According to rVV10, SnPS3 (#148) has an E_form of -0.45 eV per atom.
According to r2SCAN, NbTa3As4Se4 (#6) has an E_form of -0.50 eV per atom.
At the PET-OMAD-S (machine-learned potential) level, Cu2Ga2Se3S (C2) shows an E_form of -0.49 eV per atom.
According to MACE-MPA-0 (machine-learned potential), CuNiRhTa (#119) has an E_form of -0.35 eV per atom.
At the HSE06 level, ilmenite-type SnCaO3 (remark: doubtful: it includes the strain energy of another functional's geometry) shows an E_form of -2.34 eV per atom.
At the r2SCAN+SOC level, SrCa2I6 (#189) shows an E_form of -1.89 eV per atom.
At the PET-OMat-S+D3(BJ) (machine-learned potential) level, Li2BaTe2 (P-3m1) shows an E_form of -1.33 eV per atom.
According to LDA, AlLaB2O6 (#148) has an E_form of -3.23 eV per atom.
At the LDA level, ZrZn2Ga (P4/mmm) (remark: doubtful: it includes the strain energy of another functional's geometry) shows an E_form of -0.46 eV per atom.
At the PBEsol level, Zn5CuIr2 (#139) shows an E_form of -0.18 eV per atom.
At the LDA level, BiKCsF6 (#156) shows an E_form of -2.64 eV per atom.
According to PBEsol, NiRhSc2 (#123) has an E_form of -0.74 eV per atom.
At the PBEsol level, Ca3SbIBr2 (#123) shows an E_form of -1.72 eV per atom.
At the PBEsol level, YCd2Si2 (#139) shows an E_form of -0.24 eV per atom.
At the r2SCAN level, ZnGeAs2 (#160) shows an E_form of -0.16 eV per atom. In experiments on ZnGeAs2 (I-42d), the formation enthalpy is -73.2 kJ/mol.
At the RPA@r2SCAN level, CsLiHgS2 (I-4m2) shows an E_form of -1.11 eV per atom.
According to HSE06, Hf4Al2CN (P-3m1) (remark: doubtful: it includes the strain energy of another functional's geometry) has an E_form of -0.96 eV per atom.
At the vdW-DF-cx level, In4CdZn3Mg4 (#215) (remark: doubtful: it includes the strain energy of another functional's geometry) shows an E_form of 0.02 eV per atom.
At the HSE06 level, Ba4Se2STe (#47) shows an E_form of -2.22 eV per atom.
According to PBEsol, CaZnGeH (P4/nmm) has an E_form of -0.44 eV per atom.
At the LDA level, BaKSb (#194) shows an E_form of -0.96 eV per atom.
According to SG4, InGeSb (#166) has an E_form of 0.13 eV per atom.
According to MACE-MPA-0 (machine-learned potential), Al5N2P3 (Imm2) has an E_form of -0.80 eV per atom.
At the TPSS level, CoLuH6 (#166) shows an E_form of -0.30 eV per atom.
At the HSE06 level, PdNiMnSe6 (#149) (remark: not the ground state; doubtful: it includes the strain energy of another functional's geometry) shows an E_form of -0.36 eV per atom.
According to PET-MAD-S 1.6 (machine-learned potential), PtBaF (#166) has an E_form of -2.49 eV per atom.
At the PBEsol level, La2BaO2 (#139) shows an E_form of -2.23 eV per atom.
According to MACE-MPA-0 (machine-learned potential), Sc2O2ClBr (P4mm) has an E_form of -2.94 eV per atom.
At the RPA@r2SCAN level, BAs (#194) shows an E_form of 0.97 eV per atom.
According to SCAN+rVV10, In2Se2BrI (#8) has an E_form of -0.77 eV per atom.
According to HSE06, NbMo2SiC4 (P3m1) has an E_form of 0.13 eV per atom.
At the LDA level, CsTiO6I (P312) (remark: doubtful: it includes the strain energy of another functional's geometry) shows an E_form of -1.94 eV per atom.